{"compound": "orthorhombic SrLaSi3", "space_group": "Cmcm", "system": "neutral La-on-Sr antisite defect, 30-site supercell, all Δμ = 0 relative to the elemental phases", "method": "DFT-r2SCAN", "formation enthalpy [eV]": -0.5}
{"compound": "monoclinic Ba2AgIn2", "space_group": "C2/m", "system": "(010) slab, film thickness 10.4 Å", "method": "HISS", "density of states within about 0.2 eV of the Fermi energy [states/eV per atom]": 0.589}
{"compound": "Ti2GeN", "space_group": "P63/mmc", "system": "W substituting for Ti, 1 in 16", "method": "HSE12s", "density of states within about 0.4 eV of the Fermi energy [states/eV per atom]": 0.442}
{"compound": "monoclinic magnesium tungsten oxide", "system": "As at the O position (next to 1 W), 1 out of 16", "method": "r²SCAN+D3(BJ)", "substitution energy E_sub [eV]": 7.9}
{"compound": "monoclinic HfTiSnS6", "space_group": "Cm", "method": "DFT (LDA)", "computed widest band gap in the vicinity of the Fermi level [eV]": 0.365, "computed HOMO-LUMO energy gap ΔE_HL [eV]": 0.365}
{"compound": "tetragonal Pt5SnP", "space_group": "P4/mmm", "system": "Pd at the Pt position (11-fold site), 1 out of 20", "method": "r²SCAN+rVV10", "density of states within about 0.4 eV of the Fermi energy [states/eV per atom]": 0.348}
{"compound": "SrMoNiP2", "space_group": "I-4m2", "system": "neutral C interstitial, 25-atom cell", "method": "rev-vdW-DF2", "density of states within about 0.4 eV of the Fermi energy [states/eV per atom]": 0.478}
{"compound": "monoclinic Ga2S3", "space_group": "Cc", "system": "Be substituting for Ga (site 2 of 2), 1 in 12", "method": "DD-r²SCANH", "remark": "doubtful", "net spin magnetisation per cell [μ_B]": 1}